## AlSCl (space group P3m1, trigonal), sheet, 2 layers
rev-vdW-DF2 results
remark: doubtful
ionization energy: 7.91 eV

## HfZrTiS6 (space group Cm, monoclinic), sheet, 2 layers
rev-vdW-DF2 results
ionization energy: 6.34 eV

## AlBP2 (space group Pmn21), (100) surface, 5.2 Å film
HISS results
ionization energy: 6.24 eV

## CsVS3 (space group P-1), (100) surface, 10.3 Å film
DFT-HSE06 results
remark: doubtful: this k-mesh is coarse for a metal
ionization energy: 4.62 eV

## HgS (mercury sulfide) (space group Pmmn, orthorhombic), (100)-oriented surface, 8.4 Å film
DFT-HSE06 results
ionization energy: 6.34 eV
measured: HgS (phase not stated): ionisation energy = 5.9 eV (photoelectric threshold)

## ordered Hf0.6Zr0.2Ti0.2Se2 (space group Cm, monoclinic), sheet, 1 layer
HSE06+D3 results
ionization energy: 5.95 eV

## Bi2Te2Se (space group P21/m, monoclinic), (010)-oriented surface, 6.5 Å film
DFT-PBEsol results
remark: doubtful: the cell's symmetry or starting geometry may have kept it from a lower structure
ionization energy: 4.95 eV

## CdSnWO6 (space group P42nm, tetragonal), (100)-oriented surface, 7.3 Å film
DFT-HSE06 results
ionization energy: 8.53 eV

## RbAu2PSe4 (space group I222, orthorhombic), (100)-oriented surface, 12.8 Å film
DFT-HSE06 results
ionization energy: 5.45 eV

## UO2F2 (uranyl fluoride), S atom occupying a F lattice site in a sheet, 1 in 14
DFT-HSE06 results
remark: doubtful: the result may have an error that comes from the set-up or the analysis
ionization energy: 9.56 eV

## AgZn2GaO4 (space group I-42m, tetragonal), (100)-oriented surface, 7.2 Å film
DFT-HSE06 results
ionization energy: 7.62 eV

## Rb4OBr2 (space group I4/mmm, tetragonal), (001)-oriented surface, 8.5 Å film
DFT (LDA) results
ionization energy: 2.28 eV